formula; case; theory; remark; result
pristine (100) facet of TiN; one impact of a neutral 25 eV Ar atom, normal incidence, impact parameter 1.08 Å to a topmost N and 1.12 Å to Ti at 0.2 Å below the top, T = 0 K; r2SCAN molecular dynamics; "not checked against measurements; one trajectory, not a mean"; number of broken bonds remaining in the slab 0.00
monolayer of WS2; one impact of a neutral 5 eV Cl atom, incident along the normal, aimed at a point 0.1 Å from the highest W atom, on a line that passes 1.77 Å from S at the top and 1.80 Å from S at the top, slab at 0 K; r2SCAN molecular dynamics; "not checked against measurements; one trajectory, not a mean"; number of broken bonds remaining in the slab 0.00
fluorinated (1̄11) surface of monoclinic HfO₂ with 18.3 fluorine atoms per square nanometer; one impact of a neutral 50 eV Xe atom, normal incidence, aimed 0.1 Å from the highest Hf atom, on a line passing 0.54 Å from an F 1.8 Å above the top and 0.10 Å from an Hf at the top, slab at 0 K; r2SCAN molecular dynamics; "not checked against measurements; a longer run might end differently; one trajectory, not a mean"; "number of bonds of the slab remaining broken among retained atoms, after relaxation 13; number of bonds formed anew between the slab's remaining atoms, relaxed structure 7"
initially bare Si(100), with buckled dimers (p(2×2)), after adding 13.5 F per nm²; one impact of a neutral 25 eV Kr atom, incident along the normal, aimed at a point 0.1 Å from the highest Si atom, on a line that passes 1.30 Å from F 0.8 Å above the top and 1.50 Å from F 0.6 Å above the top, slab at 0 K; r2SCAN molecular dynamics; "not checked against measurements; the slab is thin for this impact; one trajectory, not a mean"; "number of bonds of the slab remaining broken among retained atoms, after relaxation 7; number of bonds formed anew between the slab's remaining atoms, relaxed structure 9"